{"formula": "Au2TeBr6", "sg": "R-3", "xc": "r2SCAN+D3(BJ)", "effective mass of electrons [mₑ]": 0.46}
{"formula": "orthorhombic O₃SrZn₂", "sg": "Immm", "xc": "r²SCAN", "effective mass of electrons [mₑ]": 0.30}
{"formula": "MgGeAs2", "sg": "I-42d", "case": "+2.4% biaxial strain in the (100) plane, other dimensions held", "xc": "HSE", "effective mass of electrons [mₑ]": 0.09}
{"formula": "monoclinic GaSbSe", "sg": "Cm", "case": "external pressure of 1 GPa", "xc": "r2SCAN+rVV10", "effective mass of electrons [mₑ]": 0.55}
{"formula": "orthorhombic Ba₂C₃", "sg": "Pnnm", "xc": "GGA-PBEsol", "effective mass of electrons [mₑ]": 0.90}
{"formula": "trigonal Hg₆S₅Te", "sg": "P31m", "xc": "HSE", "effective mass of electrons [mₑ]": 0.03}
{"formula": "monoclinic CdGeO₂", "sg": "Cm", "xc": "rev-vdW-DF2", "remark": "doubtful: it relaxed to a cell whose proportions differ from the given one's by over 8%", "effective mass of electrons [mₑ]": 0.51}
{"formula": "triclinic GeS₁₀SiTl₄", "sg": "P1", "case": "constrained to the In₄SiGeS₁₀ lattice", "xc": "GGA-PBEsol", "effective mass of electrons [mₑ]": 0.21}
{"formula": "monoclinic Bi₄CaO₈Sr", "sg": "Cm", "xc": "r2SCAN+D3(BJ)", "effective mass of electrons [mₑ]": 0.46}
{"formula": "monoclinic C₅FeSe₅", "sg": "C2/c", "xc": "MGGAC", "effective mass of electrons [mₑ]": 2.53}
{"formula": "monoclinic As₃Be₂PSi₂", "sg": "C2", "xc": "TPSS", "effective mass of electrons [mₑ]": 0.37}
{"formula": "triclinic selenium monosulfide (SeS)", "sg": "P1", "case": "external pressure of 3 GPa", "xc": "r2SCAN+D4", "effective mass of electrons [mₑ]": 0.78}
{"formula": "rhombohedral Be₂Mg₃Se₂Te₃", "sg": "R3m", "case": "under biaxial strain of +1% in the (0001) plane", "xc": "r2SCAN+rVV10", "effective mass of electrons [mₑ]": 0.25}
{"formula": "Tl2PbBr4", "sg": "C2/m", "xc": "GLLB-SC", "effective mass of electrons [mₑ]": 0.36}
{"formula": "Ba2Ni3O8", "sg": "C2/m", "xc": "GGA-PBEsol", "remark": "doubtful: the gap is so narrow that the bands may be inverted", "effective mass of electrons [mₑ]": 1.74}
{"formula": "orthorhombic As₃I₂NaO₄", "sg": "Amm2", "case": "external pressure of 8 GPa", "xc": "PBEsol+D3(BJ)", "effective mass of electrons [mₑ]": 0.29}
{"formula": "Li2O", "sg": "Pnma", "case": "+1.5% uniaxial strain along [001], other dimensions held", "xc": "HSE", "remark": "doubtful: the differences between the cells may be largely numerical noise or rounding", "effective mass of electrons [mₑ]": 0.76}
{"formula": "monoclinic C₅FeS₅", "sg": "C2/c", "xc": "rVV10", "effective mass of electrons [mₑ]": 2.83}
{"formula": "Li2BaSiO4", "sg": "I-42m", "case": "+2% biaxial strain in the (100) plane, other dimensions held", "xc": "HSE", "effective mass of electrons [mₑ]": 0.50}
{"formula": "rhombohedral BrH₄K₅", "sg": "R3̄m", "xc": "WC", "remark": "doubtful", "effective mass of electrons [mₑ]": 0.61}
{"formula": "PbHg2S3", "sg": "P3m1", "xc": "r²SCAN", "effective mass of electrons [mₑ]": 0.16}
{"formula": "trigonal CdGa₂GeO₅", "sg": "P3m1", "xc": "rev-vdW-DF2", "effective mass of electrons [mₑ]": 0.22}
{"formula": "C5H13N3O3", "sg": "P-1", "case": "+1% biaxial strain in the (001) plane", "xc": "rVV10", "remark": "doubtful: the cell isn't fully relaxed", "effective mass of electrons [mₑ]": 8.11}
{"formula": "AgSbS16F6", "sg": "C2/c", "case": "at 0.5 GPa", "xc": "HSE06+D3(BJ)", "remark": "doubtful", "effective mass of electrons [mₑ]": 1.71}
{"formula": "tetragonal CaGeTe₂", "sg": "P4/mmm", "xc": "r²SCAN", "effective mass of electrons [mₑ]": 0.09}
{"formula": "trigonal GaN₂Y", "sg": "P3̄m1", "xc": "GGA-PBEsol", "remark": "doubtful: the gap is so narrow that the bands may be inverted", "effective mass of electrons [mₑ]": 0.24}
{"formula": "monoclinic Al₂K₂S₃Te", "sg": "C2", "xc": "N12-SX", "effective mass of electrons [mₑ]": 0.31}
{"formula": "tetragonal CaMgRb₂Sb₂", "sg": "P4̄m2", "xc": "HSE", "effective mass of electrons [mₑ]": 0.17}
{"formula": "rhombohedral Hg₂Mg₃S₄Se", "sg": "R3m", "case": "constrained to the Pb₂Mg₃S₄Se lattice", "xc": "r²SCAN", "effective mass of electrons [mₑ]": 0.14}
{"formula": "triclinic C₅H₁₀N₁₀O₂", "sg": "P1̄", "xc": "r2SCAN+D3(BJ)-ATM", "remark": "doubtful", "effective mass of electrons [mₑ]": 6.40}
{"formula": "rhombohedral B₂BaGeO₆", "sg": "R3̄", "xc": "SCAN", "effective mass of electrons [mₑ]": 1.22}
{"formula": "triclinic C₆H₅ClN₂", "sg": "P1̄", "xc": "r2SCAN+D3(BJ)", "remark": "doubtful", "effective mass of electrons [mₑ]": 8.54}